First-principles data

According to HSE03, Hf4Mn2Ir4NiPtAl4 (I-42m) has a DOS within ~0.4 eV of E_F of 0.245 states/eV per atom.

According to LAK, Ti2PtNiSi2 (R3m) has a calculated energy band gap of 1.08 eV.

According to PBEsol, Lu2ZnPtO6 (C2/m) (lattice fixed to that of La2ZnPtO6) has an effective mass of electrons of 2.62 m0.

According to PBEsol, Ge2Sn7C3 (Cm) has a DOS within ~0.4 eV of E_F of 0.343 states/eV per atom.

According to HSEsol, InAl2C (P6_3/mmc) (at p = 6 GPa) has a DOS within ~0.2 eV of E_F of 0.115 states/eV per atom.

At the SCAN0 level, YScRh2Te2 (P-4m2) shows a calculated smallest valence-to-conduction band gap at the same k-point of 1.700 eV.

According to r2SCAN, Ba2CaNAs (P4/mmm) (on the lattice of Sr2CaNAs) has a DOS within ~0.2 eV of E_F of 0.150 states/eV per atom.

According to GW (G0W0@HSE06), RbLiCrO4 (P6_3) has a calculated energy band gap of 6.55 eV.